bilayer of ZrSSe (Se-Zr-S from the bottom) on GaSe midway between AbbA BcA and AbbA CaB stacking, bottom-up stacking notation, uppercase anions, strained into a commensurate 1×1 cell by rev-vdW-DF2 (remark: not checked against measurements) -> potential step (top vacuum minus bottom vacuum) -27.8 mV
α-Al2O3, C-Zn pair (C_O–Zn_Al), q = 0, S = 1/2, approximately C1 symmetry by HSE06 (remark: this charge is never the stable one) -> N↑ − N↓ summed over all Al atoms 0.07 electrons, N↑ − N↓ summed over all C atoms 0.69 electrons, N↑ − N↓ summed over all O atoms 0.21 electrons, N↑ − N↓ summed over all Zn atoms 0.03 electrons
HfO2 (Pca21), La-La pair (La_Hf–La_Hf), charge -1, spin 1/2, about C1 symmetry, nucleus: Hf with 7 O at 2.10 to 2.15 Å, 2.13 Å from the atom with the most spin by HSE06 (remark: this charge is never the stable one; the defect's images may have set the spin's place; the electron may be partly the host's own; the isotropic part lacks core polarization) -> A_iso(¹⁷⁷Hf) -15.1 MHz, axial part (A∥ − A_iso)/2 of the ¹⁷⁷Hf hyperfine tensor -0.49 MHz
the aqueous oxidation of the Ge-Si bond of Ge(SiH3)F2-SiH3 (a cluster model of SiGe) by HO2⁻, 3 further explicit waters, etchant at 1 mol/L, an alternative to the lowest path found, multistep oxidation by r²SCAN-D4/SMD//B3LYP-D4 (remark: this method missed its lab check; rough, as a constrained structure stands in for a saddle; ωB97M-V's barriers for Ge and SiGe are far above those from measured etch rates) -> effective activation Gibbs energy at 25 °C (maximum rise above the lowest preceding minimum, reactants included) 58.8 kJ mol⁻¹
V_P near the interface of Al2O3 with the In-terminated (001) face of InP, 7.9 Å into the InP from interface 2, the lower cation-terminated (001) face of InP against Al2O3, at a site bonded to 4 In by HSE06 (remark: one site in one model) -> spin-only total magnetic moment of the supercell, charge state +1 0.00 μ_B, smallest In-In interatomic distance across the vacant site (charge state +1) 3.25 angstrom
β-Si3N4(0001) surface terminated with 6.0 OH and 6.0 NH per nm², band of the Si-O stretch of OH bonded to Si (mixed with the antisymmetric Si-N stretch of NH bonded to two Si; the lower in wavenumber of 2 such; 6 modes per cell), simulation cell of 1.5 nm² by r²SCAN+rVV10 (remark: such values missed their lab check in r2SCAN+rVV10) -> minimum harmonic wavenumber among the band's modes 880 cm⁻¹, maximum harmonic wavenumber among the band's modes 886 cm⁻¹
surface decomposition of CH3CH2CH2* to CH3CH2CH* + H* on the Si termination of Mo5Si3(110) by harmonic transition-state theory on optB88-vdW//rev-vdW-DF2 (remark: the same calculation in rev-vdW-DF2 missed its lab check on barriers; the barrier may be too low, as DFT didn't follow the whole path) -> log10(k1/s⁻¹), forward step, T = 200 °C 5.7, log10(k1/s⁻¹), forward step, T = 300 °C 7.0, log10(k1/s⁻¹), forward step, T = 400 °C 7.9, lg(k_rev/s⁻¹) at 300 °C, site-normalised, unit coverages 5.8
Si diffusion along the coincidence interface of Cu(111) with Si-terminated 3C-SiC(111), near-coincidence 13:9 cell, rotated through 13.9°, SiC layer under -1.4% and -1.4% in-plane strain by RPBE (remark: the same calculation in r2SCAN missed its lab check; an idealized interface) -> ΔE_seg (reference: most stable solute site in bulk Cu, negative = segregation favored) -0.33 eV
wet-etch step in which H3PO4 in water breaks the W-O bond of the WO3 cluster model WO2(OH)-OWO2OH, 2 added explicit waters, c(etchant) = 1 mol/L, via initial addition of the new group to the metal by ωB97M-V/C-PCM//B3LYP-D4 (remark: this method missed its lab check; the change with temperature is unreliable; the metal has fewer neighbors than in many solids, so may react far more easily than its film; the metal may hold too few waters; ωB97M-V's barriers on metals are below measured ones; forms with a further bridge, which can be much lower, were left out) -> base-10 logarithm of the per-bond Eyring rate in s⁻¹ at 80 °C and an etchant concentration of 1 mol L⁻¹ 3.2, base-10 logarithm of the per-bond Eyring rate in s⁻¹ at 160 °C and an etchant concentration of 1 mol L⁻¹ 4.9
wurtzite CdSe (P6₃mc) in which Al replaces 6.25% of the Cd atoms, a dopant density of 1.1×10²¹ cm⁻³, neutral dopants in a periodic supercell, lattice constants fixed at the undoped r2SCAN+rVV10 values, without SOC by LAK on r²SCAN geometries (remark: not checked against measurements) -> v_doped/v_undoped (band velocity at the Fermi surface, supercell folding corrected) 1, band-unfolding weight on the Fermi surface 92 %, Al contribution to the band at the Fermi level 4.3 %, band weight on replaced host atom (undoped, at FS) 2.9 %
clean β-Ga2O3 (010) surface, ordered monolayer of the sulfonic acid C10H5F17O3S (R-SO3H → RSO3* + H*, R = 1H,1H,2H,2H-perfluorodecyl, H* on a surface anion), molecules packed at 1.46 per nm², 1 to a cell by BEEF-vdW on rev-vdW-DF2 geometries (remark: not checked against measurements; the uncoated surface has a lower, rebuilt form) -> monolayer formation energy per molecule from the uncoated substrate and the vapor (negative values favorable) -3.78 eV
single Mo adatom on monolayer h-BN under 3% of biaxial tension by r²SCAN+rVV10 (remark: this method missed its lab check on metal adatoms) -> adatom adsorption energy, E_ads = E(slab+atom) − E(slab) − E(atom) -0.262 eV
TaP (I41md), isolated 0.57 nm thick (001) slab, 4 atomic layers thick, inequivalent surfaces, Ta-terminated top covered by an ordered hydrogen overlayer at 9 atoms nm⁻² by r2SCAN (remark: the relaxation wasn't fully converged; magnetic here, unlike the bulk, perhaps spuriously; functionals differ widely on its moments) -> density of states at the Fermi energy per conductor atom 0.349 states/(eV atom)
extra Cd atom in porous OSG (SiCOH) with CH3:Si = 2:3, lowest-energy site per supercell, averaged over supercells by HSE06 on r²SCAN geometries (remark: not checked against measurements; the glass is a bond-switching model) -> (+2/+1) CTL above the VBM 2.14 eV, (+1/0) CTL above the VBM 2.45 eV
bare Ir(111), Ta atom (in C8H24N4Ta; bonded to 4 N, and to 2 Ir of the surface) of the adsorbed product of the step Ta(NMe2)5 → Ta(NMe2)4* + NMe2*, coverage 0.98 per nm² by PBEsol ΔSCF on r²SCAN+rVV10 geometries (remark: not checked against measurements; the product may have lower forms; less sure for a transition metal in a compound) -> core-level Ta 4f7/2 binding-energy shift (relative to Ta bonded to 5 N in gaseous Ta(NMe2)5, after adding the adsorbate-free surface's work function) 0.59 eV
gas-phase dissociative ionization e⁻ + Si(NMe2)2(OMe) → Si(NMe2)2 + OCH3⁺ (rearranged) + 2 e⁻ by CCSD(T)//ωB97X-D3(BJ) (remark: not checked against measurements) -> thermochemical threshold at 0 K 10.06 eV
clean Si(111)-2×2 with adatoms, reaction Si3H8(g) → Si3H7* + H* (dissociative adsorption; Si3H7 goes to the Si rest atom and H to the Si adatom) at an adatom and the nearest rest atom (bare Si and bare Si), 1.54 nm² cell by r²SCAN+rVV10 -> zero-point vibrational energy (ZPVE) correction to the barrier height, measured from the adsorbed state -0.07 eV, change in the transition-state energy on including ZPE, versus separated reactants -0.05 eV, zero-point correction to E_ads before reaction 0.02 eV, ZPE correction to the reaction energy, separated reactants → product 0.04 eV
α-quartz SiO2 (P3221), P on Si's site next to Sn on Si's site, net spin 0 μB at charge +1 and 1 μB at charge 0 by HISS (remark: such values missed their lab check) -> Franck–Condon shift dFC in charge state +1, from the geometry of charge state 0 2.33 eV, Franck–Condon shift dFC in charge state 0, from the geometry of charge state +1 1.95 eV
the gas-phase ligand exchange HfH2Cl2 + BH3 → HfH3Cl + BH2Cl by CCSD(T)//ωB97X-D3(BJ) (remark: not checked against measurements) -> enthalpy change of the reaction at 298 K 125.0 kJ mol⁻¹
solid Nb2Sr(dmae)2(C2H6O)2(OEt)10 (C2H6O has SMILES CCO), molecular crystal, space group Pbcn, 4 formula units per primitive cell, an ordered model of a disordered crystal by r²SCAN+rVV10//rev-vdW-DF2 (remark: the same calculation in rev-vdW-DF2 missed its lab check on differences between like compounds) -> static sublimation energy without vibrational contributions 196.7 kJ mol⁻¹, sublimation enthalpy at 298 K, estimated as the static lattice energy magnitude minus 2RT 191.7 kJ mol⁻¹
gas-phase ligand exchange Rh(Me-amd)(CO)2 + Si2H6 → RhH(CO)2 + CH3NC(CH3)N(CH3)SiH2SiH3, Me-amd: N,N'-dimethylacetamidinate by transition-state theory with Eckart tunneling on r²SCAN-D4//ωB97X-D3(BJ) (remark: not checked against measurements) -> log10 of the high-pressure-limit rate constant (cm³ molecule⁻¹ s⁻¹) at 100 °C -21.6, log10 of the high-pressure-limit rate constant (cm³ molecule⁻¹ s⁻¹) at 200 °C -19.9, log10 of the high-pressure-limit rate constant (cm³ molecule⁻¹ s⁻¹) at 300 °C -19.1, log10 of the high-pressure-limit rate constant (cm³ molecule⁻¹ s⁻¹) at 400 °C -18.4
LiNbO3-type LiTaO3, substitutional Pt impurity at the Ta site by HSE06 (remark: a charge may not be stable) -> full width at half maximum of the emission band at 300 K for electron capture at charge 0 0.68 eV
the reaction HCHO* → CH2* + O* on Ru(0001) precovered with 2.9 tmm per nm², 1.02 nm² cell, tmm: trimethylenemethane by harmonic transition-state theory on RPBE//rev-vdW-DF2 -> lg(k_rev/s⁻¹) at 300 °C, site-normalised, unit coverages -3.4
clean rutile TiO2 (110) surface, ordered monolayer of the carboxylic acid C12H24O2 (R-COOH → RCOO* + H*, R = undecyl, H* on a surface anion), molecules packed at 5.23 per nm², 2 to a cell by rev-vdW-DF2 (remark: this kind of calculation missed its lab check; sensitive to the slab's thickness; such changes were mostly too negative; not every molecule is bonded to the surface; protons moved, so the layer isn't quite the equation's product) -> work function shift relative to the uncoated surface, from the vacuum potential step in the absence of band bending -2.05 eV
calcium- and tin-codoped wurtzite AlN, with 4.17% and 4.17% of cation sites occupied, respectively, zero external stress, single Al44Ca2Sn2N48 SQS cell, lowest-lying free (unconstrained) switching path found, 48-f.u. cell by r²SCAN+rVV10 -> V/N_cation at the transition state 21.99 Å3, transition-state c/a ratio 1.612, theoretical energy band gap (at the transition state) 3.2 eV
hydrogen at an interstitial site near the junction of monoclinic-phase ZrO2(001) and amorphous SiO2, depth of 0.7 Å in amorphous SiO2 from interface 1, 1 O neighbor(s) in charge state +1, 1 Si neighbor(s) in charge state -1 by HISS (remark: one site in one model; shallow levels aren't counted; its depth differs with its charge) -> stable charge state (EF at VBM of monoclinic ZrO2) 1 e, stable charge state at EF = E_CBM of monoclinic ZrO2 -1 e
wurtzite-type AlN containing 2.08 at.% substitutional arsenic on an anion basis, zero stress, Al48N47As supercell, lowest-energy unconstrained polarization switching path found for 48 formula units by HSE06 on r²SCAN+rVV10 geometries (remark: not checked against measurements) -> energy barrier for polarization reversal 85.8 meV per formula unit
amorphous oxide of Ga and Zn in the atomic ratio 1:1, Ga atom (bonded to 4 O; 3.89 Å from the defect) at an O vacancy (charge 0; the missing O was bonded to 1 Ga and 3 Zn; nearest metals Zn at 1.6 Å, Zn at 1.6 Å, Zn at 1.9 Å, Ga at 2.2 Å and Ga at 3.2 Å) by HSE06 on r²SCAN geometries (remark: such values missed their lab check; a learned potential made the glass) -> ⁷¹Ga C_Q 19.8 MHz
NiSi (Pnma), N at a vacancy of Ni near Ni on Si's site by r2SCAN (remark: another form has nearly the same energy) -> relaxation volume in a 192-site supercell 0.6 Å3, shortest defect–Si distance 1.75 angstrom, Bader net charge of the nitrogen atom forming the defect -1.99 e
GaAl7N8 (Cm), substitutional Bi impurity at the Al site, ordered-alloy cell, site 4b, N coordination number 4, mean interatomic distance to these N atoms 1.89 Å by r2SCAN -> bismuth Bader net charge at a total defect charge of +2 1.96 e, bismuth Bader net charge at a total defect charge of +1 1.66 e, bismuth Bader net charge at a total defect charge of 0 1.46 e, bismuth Bader net charge at a total defect charge of -1 0.92 e, bismuth Bader net charge at a total defect charge of -2 0.36 e
OH⁻-mediated cleavage of the Si–O bond of Si(OH)2-O in cyclic Si(OH)2O(SiH2O), a molecular model of strained SiO2, in water, microsolvated by 3 additional waters, etchant at 1 mol L⁻¹, second alternative to the lowest-energy path found, associative mechanism by LC-ωPBE-D3(BJ)/SMD//B3LYP-D4 (remark: this method missed its lab check) -> effective activation Gibbs energy at 25 °C (maximum rise above the lowest preceding minimum, reactants included) 42.3 kJ mol⁻¹
ZrB2 (P6/mmm), Ag diffusing by the vacancy mechanism, occupying the Zr lattice site, associated with a missing Zr atom by PBEsol on r²SCAN geometries (remark: the same calculation in r2SCAN missed its lab check; may not be converged with the cell's size) -> diffusion activation energy at constant vacancy concentration 4.76 eV